When LaBa2TaO6 (010) [C2/m] (9.1 Å film) is calculated with PW91, the computed direct band gap is 2.346 eV.
We ran BLYP on a P atom occupying an O lattice site in beta-TaNO (1 in 8) (remark: doubtful: it includes the strain energy of another functional's geometry) and found that its ΔE_sub is 7.82 eV.
When a neutral H interstitial in Au [Fm-3m] (27-atom cell) is calculated with PBE (remark: doubtful: the k-mesh, or the interpolation on it, may be too coarse), the density of states within about 0.4 eV of the Fermi energy is 0.274 states/eV per atom.
We ran PBE on PtCuAl4 [I422] and found that its lattice parameter a is 6.124 Å, its unit-cell parameter c is 5.011 Å, its density is 6.478 g cm⁻³, its avg. NN distance rNN is 2.588 Å and its Pt–neighbour distance averaged over the 10 closest atoms is 2.605 Å.
We ran PBEsol on the (100) surface of Fe2Co [Fmmm] (7.0 Å film) and found that its avg. NN distance rNN is 2.357 Å, its height difference between the highest and lowest nuclei in the film is 5.527 Å and its closest atom–atom distance is 2.333 Å.
When a neutral Si vacancy (site 6 of 9) in SnSi9 [Cm] (30-atom cell) is calculated with LDA (remark: doubtful), the total spin magnetic moment of the cell is 0.220 μB and the maximum local spin moment is 0.018 μB.
We ran r2SCAN on AlTaN2O (010) [Cc] (6.1 Å film) and found that its computed direct band gap is 1.730 eV.
When IrCo2Ni [P3m1] is calculated with PBE, the lattice parameter a is 2.615 Å and the unit-cell parameter c is 8.192 Å.
We ran LDA on NbMn [Cmmm] and found that its computed band gap is 0.00 eV.
When a Sb atom occupying a Se lattice site in Li4PbSe2I2 [P4/mmm] (25% Sb) is calculated with PBEsol, the lattice parameter a is 4.684 Å, the unit-cell parameter c is 11.22 Å, the average distance from the dopant site to its 4 nearest neighbors is 2.771 Å and the ΔV_atom/V_atom is 0.603 %.
We ran PBE on Al3GaP4 [P-43m] and found that its highest Γ-point phonon frequency of the simulation cell is 425.9 1/cm and its mixing enthalpy with respect to F-43m AlP and F-43m GaP is 1.478 meV atom⁻¹.
We ran LDA on NaLi2H3 [P-3m1] (remark: doubtful: it includes the strain energy of another functional's geometry) and found that its enthalpy of formation is -0.48 eV/atom.
When GaAl4P3As2 [R3m] is calculated with WC, the computed band gap is 1.00 eV.
When zircon-type ZrSiO4 (110) (7.1 Å film) is calculated with RPBE (remark: doubtful: it includes the strain energy of another functional's geometry), the surface formation energy is 1.00 J/m2.
When Y3GaO6 [R3] is calculated with PBEsol, the density is 5.548 g cm⁻³, the avg. NN distance rNN is 2.087 Å, the lattice parameter a is 5.572 Å, the unit-cell parameter c is 14.44 Å, the Y–neighbour distance averaged over the 6 closest atoms is 2.273 Å and the Ga–neighbour distance averaged over the 6 closest atoms is 2.044 Å.
We ran r2SCAN+D3(BJ) on a neutral Se-site vacancy (site 1 of 3) in Ga4Se3S [P3m1] (32-atom cell, from the pure elements) and found that its E_f is 3.18 eV.